First-principles data

1. Cu1 Se1 Tl1 [P4/nmm]: DFT-PBE enthalpy of formation -0.2 eV per atom; vs experiment: formation enthalpy -81.37 kJ/mol (298 K, EMF)